Computed values

At the HSE level, Bi substituting for Se (next to 4 Cd) in Cd7HgS6Se2 (P3m1) (1 in 6) (remark: doubtful: a missing or small moment may come from starting with too little spin, or none) shows a calculated widest gap near the Fermi level of 0.376 eV, a calculated gap between filled and empty levels of 0.000 eV, a net spin moment of the cell of 0.000 μB and a largest spin moment on one atom of 0.000 μB.
According to HSE, a neutral Ba-site vacancy (V_{Ba}) in NaBaAgSnS₄ (I4̄) (32 atoms/cell) has a calculated widest gap near the Fermi level of 2.230 eV and a calculated gap between filled and empty levels of 0.000 eV.
Measurements on undoped SiC (3C, F-43m) find a band gap of 2.3 eV (indirect). According to LAK, V substituting for Si in 3C-SiC (F-43m) (12.5% V) has a calculated widest gap near the Fermi level of 1.661 eV and a calculated gap between filled and empty levels of 0.000 eV.
Experimentally, undoped Cu2O (Pn-3m) has a band gap of 2.17 eV (300 K, direct). According to HSE, Be substituting for Cu in Cu2O (Pn-3m) (12.5% Be) (remark: doubtful) has a calculated widest gap near the Fermi level of 0.727 eV.